Calculated properties

With HISS, we obtain for CaMnOS (Cmc2_1) (remark: not the ground state) a net moment of 1.25 μB/atom. With optB88-vdW, we obtain for the (110) face of Pt3PdNi4 (P4mm) (film thickness 9.5 Å) a work function of 5.18 eV. Calculations on the (110) surface of Ti2Ga3 (P4/m) (4.4 Å film) with BEEF-vdW (remark: doubtful: it includes the strain energy of another functional's geometry) yield a surface energy of 1.91 J/m2. Calculations on Bi2InS4Cl (C2/m) with GGA-PBEsol yield a theoretical widest gap near the Fermi level of 1.457 eV and a theoretical gap between filled and empty levels of 1.457 eV. With mBEEF, we obtain for MgY2Se3 (I4/mmm) (remark: doubtful: it includes the strain energy of another functional's geometry) an energy of formation of -1.67 eV/atom. Calculations on a substitutional La impurity at the vanadium site in A15 V3Au (1 in every 24 substituted) with GGA-PBEsol yield a density of states within about 0.4 eV of the Fermi level of 1.331 states/eV per atom. Calculations on the (100) face of HfPt7 (I4/mmm) (film thickness 5.9 Å) with PET-OMat-S (machine-learned potential) yield a surface energy of 2.03 J/m2. With Hartree-Fock, we obtain for a substitutional Ag impurity at the Cd site (site 2 of 3) in Cd3Zn4Te7 (R3m) (1 in every 9 substituted) (remark: doubtful) a net spin moment of the cell of 0.000 μB and a largest spin moment on one atom of 0.000 μB. Calculations on CaPtSiGe2 (I4mm) with GGA-PBEsol yield an energy of formation of -0.64 eV/atom. With vdW-DF-cx, we obtain for a substitutional In impurity at the Ga site in ordered Ga0.25Al0.75Sb (Pm) (1 in every 4 substituted) (remark: doubtful: it includes the strain energy of another functional's geometry) a substitution energy of 0.16 eV. With HISS, we obtain for the (101) face of La4YSn3 (I4/mcm) (film thickness 13.9 Å) a work function of 3.13 eV. With PET-OMat-S (machine-learned potential), we obtain for a neutral Pd vacancy (site 1 of 4) in Mn2Pd9Al (P4/mmm) (48-atom cell, from the pure elements) a defect formation energy of 1.06 eV.